{"formula": "Mn4FePtNi4", "sg": "P4/m", "xc": "WC", "density of states within about 0.2 eV of the Fermi level [states/eV per atom]": 0.711, "spin polarisation near the Fermi level [%]": -48.18, "largest spin moment on one atom [μB]": 3.472}
{"formula": "NiSbAs", "sg": "Pmn21", "case": "(100) surface, 9.3 Å film", "xc": "DFT (LDA)", "surface energy [J/m²]": 1.24}